Crystal & Method & Remark & Result \\
\hline
Fm-3m Na2Se(111) on I-42d CuGaSe2(110) & r2SCAN+rVV10 & - & W_sep 0.364 J/m^2; shortest distance across the interface 2.47 Å; interface dipole -2.21 eV \\
film of AgIn5Se8(001) on AgGaS2(101) & r2SCAN+rVV10 & - & W_sep 0.415 J/m^2; shortest distance across the interface 2.45 Å; interface dipole -0.435 eV \\
Cd0.6875Mg0.3125Te–CdTe heterointerface, (001) orientation, at the in-plane lattice constant of CdTe & HSE06 + spin-orbit coupling & - & ΔEc (CdTe relative to Cd0.6875Mg0.3125Te) -0.274 eV; ΔEv (Cd0.6875Mg0.3125Te relative to CdTe) -0.185 eV; theoretical energy gap of Cd0.6875Mg0.3125Te 1.73 eV; theoretical energy gap of CdTe 1.27 eV \\
ML PbI2/NiAl(110) interface & r2SCAN+rVV10 & - & unrelaxed separation energy per unit area 0.237 J/m^2; interfacial separation d_int 3.70 Å; WF of the contact 4.88 eV; sheet-induced vacuum level shift -0.289 eV \\
P-4m2 AlInP2(100) [zincblende (110)] on F-43m BeSe(100) & r2SCAN+rVV10 & - & W_sep 0.698 J/m^2; shortest distance across the interface 2.07 Å; interface dipole -0.800 eV \\
P42/mnm IrO2(100) on Cm AlGa3N4(010) [wurtzite (11-20)] & r2SCAN+rVV10 & this method failed a lab check: work of separation & W_sep 2.42 J/m^2 \\
Fm-3m Ir(100) on Cmc21 SrBi2Ta2O9(100) & r2SCAN+rVV10 & - & shortest distance across the interface 1.99 Å; interface dipole 3.11 eV \\
Zn0.125Cd0.875S0.1875Se0.8125–InAs0.6875P0.0625Sb0.25 heterointerface, (110) orientation, at the in-plane lattice constant of GaSb & HSE06 + spin-orbit coupling & this method failed a lab check: barrier for electrons & ΔEc (InAs0.6875P0.0625Sb0.25 relative to Zn0.125Cd0.875S0.1875Se0.8125) -0.152 eV \\
TiSe2(0001) on top of AlN(10-10), coincidence cell 3 & r2SCAN+rVV10 with HSE06 band edges & this method failed a lab check: a barrier's change between two metals on one substrate & ΦBn 4.00 eV; ΦBp 1.65 eV \\
P21/c Ba2TiO4(010) on Imma MgB7(001) & r2SCAN+rVV10 with HSE06 band edges & - & ΔEv (Ba2TiO4 relative to MgB7) -2.63 eV; ΔEc (Ba2TiO4 relative to MgB7) 0.981 eV \\
Pnma SnSe(100) on R-3m CaGa2As2(11-20), fit 3 & r2SCAN+rVV10 & - & W_sep 0.630 J/m^2; shortest distance across the interface 2.43 Å; interface dipole -0.174 eV \\
film of Ag(111) on CaNb2O6(100) & r2SCAN+rVV10 & this method failed a lab check: work of separation & W_sep 0.494 J/m^2 \\
film of BaI2(100) on AlGa3N4(010) [wurtzite (11-20)] & r2SCAN+rVV10 & - & W_sep 0.508 J/m^2; shortest distance across the interface 2.76 Å; interface dipole 0.154 eV \\
film of Ge3N4(10-10) on InGaP2(100) [zincblende (110)] & r2SCAN+rVV10 & - & W_sep 2.40 J/m^2; shortest distance across the interface 1.68 Å; interface dipole -0.404 eV \\
film of TiAl3(101) on ZnSb2O6(100) & r2SCAN+rVV10 & this method failed a lab check: work of separation & W_sep 3.93 J/m^2 \\
TiC/BP(110) interface & r2SCAN with HSE06 band edges & this method failed a lab check: a barrier's change between two contacts on one III–V crystal; this method failed a lab check: a barrier's change between two nitrides or other such compounds on Si or Ge & ΦBn 1.03 eV; ΦBp 0.916 eV \\
film of PtSi(101) on CoPt(100) & r2SCAN+rVV10 & - & W_sep 3.93 J/m^2; shortest distance across the interface 2.26 Å; work function of PtSi minus that of CoPt 0.368 eV \\
film of Pd2B(101) on Au(111) & r2SCAN+rVV10 & - & W_sep 2.68 J/m^2; shortest distance across the interface 2.17 Å; work function of Pd2B minus that of Au 0.000188 eV \\
BL NiS2 & r2SCAN+rVV10 & - & normal stiffness 62.2 GPa/nm; shear stiffness 73.4 GPa/nm; interlayer gap between outermost atomic planes 2.31 Å \\
BeSi3 on amorphous Al2O3 & r²SCAN & a learned potential made the glass & metal work function after separation from the dielectric 4.36 eV; unrelaxed interfacial separation energy per unit area 2.38 J/m^2 \\
HoRh(110) on top of ZrGeTe4(010) & r2SCAN+rVV10 with HSE06 band edges & this method failed a lab check: a barrier's change between two metals on one substrate; 4f levels left out & ΦBn 0.166 eV; ΦBp 0.472 eV \\
film of TiAl3(101) on Cu(111), coincidence cell 4 & r2SCAN+rVV10 & - & W_sep 3.27 J/m^2; shortest distance across the interface 2.31 Å; work function of TiAl3 minus that of Cu -0.495 eV \\
Ni(001)/LiGaO2(010) interface & r2SCAN+rVV10 with HSE06 band edges & - & ΦBn 1.61 eV \\
β-In0.25Ga1.75O3–β-Al1.25In0.25Ga0.5O3 heterointerface, (−201) orientation, at the in-plane lattice constant of β-Al0.25Ga1.75O3 & a dielectric-dependent hybrid + spin-orbit coupling & this method failed a lab check: barrier for holes & ΔEv (β-In0.25Ga1.75O3 relative to β-Al1.25In0.25Ga0.5O3) 0.289 eV \\
La0.5Y0.5InO3–SrSnO3 heterointerface, (001) orientation, at the in-plane lattice constant of Sr0.5Pb0.5SnO3 & a dielectric-dependent hybrid + spin-orbit coupling & this method failed a lab check: barrier for electrons & ΔEc (SrSnO3 relative to La0.5Y0.5InO3) -1.32 eV \\
monolayer CF stacked on monolayer MoSi2N4 & r2SCAN+rVV10 with HSE06 band edges & this method failed a lab check: barrier for holes & ΔEv (MoSi2N4 relative to CF) 3.12 eV \\
Pm-3n Nb3Au(110) on Ima2 Ca2Al2O5(010) & r2SCAN+rVV10 & this method failed a lab check: work of separation & W_sep 2.33 J/m^2 \\
GaS on MoTeSe & HSE06 with r2SCAN's spin-orbit shift & - & theoretical energy gap of MoTeSe 1.59 eV; theoretical energy gap of GaS 3.30 eV \\
film of Ba3V2O8(0001) on Cu2O(111) & r2SCAN+rVV10 & - & W_sep 1.02 J/m^2; shortest distance across the interface 1.86 Å; interface dipole -2.60 eV \\
P4/nmm LaOBr(001) on P4/nmm PbClF(001) & r2SCAN+rVV10 with HSE06 band edges & - & ΔEv (LaOBr relative to PbClF) 0.545 eV; ΔEc (LaOBr relative to PbClF) 1.28 eV \\
ZrS3(001)/ScNiSb(110) heterojunction, coincidence cell 2 & r2SCAN+rVV10 with HSE06 band edges & - & ΔEv (ZrS3 relative to ScNiSb) -2.03 eV; ΔEc (ZrS3 relative to ScNiSb) -0.422 eV \\
film of Pt2Si(112) on FePt(001) & r2SCAN+rVV10 & - & W_sep 3.99 J/m^2; shortest distance across the interface 2.28 Å; work function of Pt2Si minus that of FePt 0.766 eV \\